When the reaction SiCl4* → SiCl3* + Cl* on Ni-terminated δ-Ni2Si(100) (axes b < a < c) precovered with 5.7 Cl per nm² (1.05 nm² cell) is calculated with harmonic transition-state theory on rev-vdW-DF2 (remark: this method missed its lab check on clean surfaces' barriers; any barrier to entering the layer is left out; DFT didn't follow the whole path; may be too fast, as any rise to the separated fragments isn't counted), the log10 of the reaction probability per collision from the gas (300 °C, if the layer doesn't block it) is -4.7.
We ran DFT-r2SCAN on Si at the Σ5 (001) twist grain boundary in bcc W (substituting for W 1.5 Å from the boundary plane, one solute atom per 1.00 nm²) (remark: this method missed its lab check) and found that its segregation energy from a substitutional site in bulk W (negative if bound) is -1.28 eV.
When perovskite-type BaTiO$_3$ in which neodymium replaces 1 of the barium atoms and aluminum replaces 1 of the titanium atoms in 8 formula units (single SQS cell clamped at its stress-free shape and volume, R3m space group, pseudocubic setting with a ≤ b ≤ c, one domain, T = 0 K) is calculated with DFT (LDA) (remark: the same calculation in r2SCAN+rVV10 missed its lab check; the cell is polar, so this may be a frozen ferroelectric's response), the mean static permittivity is 152, the static permittivity along a is 152, the static permittivity along b is 152 and the static permittivity along c is 152.
When the reaction In(PEt3)* + 3 F* → In vacancy + InF3(PEt3)(g) at a top In atom (originally bonded to 3 O and 3 F) on surface-fluorinated bixbyite In$_2$O$_3$(111) (F coverage: 3.4 atoms/nm²) (1.78 nm² supercell) is calculated with rev-vdW-DF2//r2SCAN+rVV10 (remark: not checked against measurements; a state may be metastable), the desorption energy of the etch product is 4.92 eV.
We ran binary-encounter-Bethe (BEB) theory on G0W0 levels//ωB97X-D3(BJ) on gaseous BHEt (name: ethylhydridoboron) (remark: this method missed its lab check) and found that its peak total electron-impact ionization cross section is 8.68 Å².
When the removal of one surface atom as GeCl4(g) on Ge(111):Cl (one Cl atop each top-layer Ge atom) at an added Cl coverage of 4.8 per nm² (1.25 nm² supercell) is calculated with r2SCAN+rVV10 (remark: not checked against measurements; a rebuilt layer, which a real surface needn't reach; an upper bound), the removal energy (at the easiest site found, with any ligands taken from the surface) is 2.67 eV.
We ran rev-vdW-DF2 on the reaction Mo(PhMe)2* → Mo(cyclo[C(CH2)CHCHCHCHCH])(PhMe)* + H* on Mo(110) precovered with 1.1 PhMe per nm² (supercell area of 1.75 nm²) (remark: the barrier may be far too high, as the path may not begin at the reactant's lowest pose) and found that its C-H distance in the transition state (breaking bond) is 1.45 Å, its magnitude of the transition state's imaginary frequency (rigid slab) is 905 cm-1, its net Bader charge on the adsorbate in the transition state is -0.93 e and its zero-point correction to the forward barrier is -0.14 eV.
When the point defect $\mathrm{N_{O}}$ in ZrHfO$_4$ (Pc) (O site, 2 Hf + 1 Zr neighbours at a mean 2.11 Å, net moment 1 μB at charge +2 and 0 μB at charge +1, metastable form at charge +1) is calculated with DFT-HSE06 (remark: such values missed their lab check), the relaxation energy (charge +2, from the geometry of charge +1) is 1.26 eV, the Huang Rhys factor (charge +2, from the geometry of charge +1) is 30, the effective phonon energy (charge +2, along the +2/+1 configuration coordinate) is 36 meV, the relaxation energy (charge +1, from the geometry of charge +2) is 1.22 eV, the Huang Rhys factor (charge +1, from the geometry of charge +2) is 33 and the effective phonon energy (charge +1, along the +2/+1 configuration coordinate) is 32 meV.